Computed values

At the DFT-LDA level, In₂GaN₂Sb (P3m1, #156) shows a DOS within ~0.2 eV of E_F of 0.235 states/eV per atom.
According to PBE0@PBE, ordered AuCl₀.₅Br₀.₅ (I4₁md, #109) has a computed bandgap of 3.67 eV.
At the LAK level, BaPbRu₂O₆ (P4₂/mcm, #132) shows a DOS within ~0.4 eV of E_F of 0.293 states/eV per atom, a spin polarisation of the electronic states near the Fermi level of -65.48 % and a highest spin moment of any atom of 1.414 Bohr magnetons.
According to PBE+D3(BJ), rhombohedral bismuth triselenide (+1% biaxial strain parallel to (0001)) has a strain-induced change in total energy of 1.413 meV atom⁻¹ and a mean in-plane normal stress in the tension-positive convention of 0.801 GPa.
At the GGA-PBEsol level, NbWO₅ (Amm2, #38) (-1.2% biaxial strain parallel to (001)) shows an atomic volume of 13.3 Å³ per atom.
In the lab, LiInTe2 (I-42d) shows a band gap of 1.46 eV (chalcopyrite). At the HSE06@PBE level, chalcopyrite lithium indium ditelluride shows a computed E_g (direct) of 2.030 eV.
At the r2SCAN meta-GGA level, epsilon-Fe2N-type tungsten semicarbide (-1.2% biaxial strain parallel to (10-10)) shows a DOS within ~0.2 eV of E_F of 0.538 states/eV per atom, a strain-induced change in total energy of 7.095 meV atom⁻¹ and a mean in-plane normal stress in the tension-positive convention of -7.546 GPa.
According to GGA-PBEsol, CaPbSn₂O₆ (Pmm2, #25) has a CBM effective mass of 0.27 m0.
According to DFT-LDA, Be2SbI (P3m1) (remark: doubtful) has a Hill-averaged shear modulus G_H of 21.13 GPa, a modulus of elasticity (Hill average) of 52.78 GPa, a stiffness matrix element C11 of 102.8 GPa, a stiffness matrix element C12 of 47.38 GPa, a stiffness matrix element C13 of 2.88 GPa and a stiffness matrix element C33 of 46.67 GPa.
At the GGA-PBE level, Mg₂ZnO₃ (P-3m1, #164) (uniaxial [1-100] strain of +0.8%) shows a hole effective mass m_h* harmonically averaged over directions of 1.165 m0, a strain-induced change in total energy of 0.422 meV atom⁻¹ and a uniaxial normal stress (compression negative) of 1.909 GPa.
According to r2SCAN meta-GGA, pyrite-type rhodium ditelluride has a DOS within ~0.4 eV of E_F of 0.625 states/eV per atom.
At the PET-OMat-S (machine-learned potential) level, Zr₂RhGa (Pmmm, #47) (remark: doubtful: it relaxed to a cell whose proportions differ from the given one's by over 8%; without LO-TO splitting) shows a highest-frequency Γ mode without LO–TO splitting of 213 cm⁻¹.
At the SCAN level, Ti₃Co₃GeSi₂ (P-62m, #189) (uniaxial [1-100] strain of +2%) shows a magnetic moment per atom of 0.17 μB/atom.
According to PET-OMAD-S (machine-learned potential), TaWMo₂ (P2/m, #10) (-2% biaxial strain parallel to (001)) has a strain-induced change in total energy of 13.48 meV atom⁻¹ and a mean in-plane normal stress in the tension-positive convention of -6.908 GPa.
At the PET-OMat-S (machine-learned potential) level, SnZn₃S₄ (P4/mmm, #123) shows a min. optical phonon freq. at Γ (imag. as negative) of -120.3 cm⁻¹.
According to MACE-MPA-0 (machine-learned potential), SnSi5C6 (P3m1) (+1.5% uniaxial strain along [0001]) has an atomic volume of 11.6 Å³ per atom.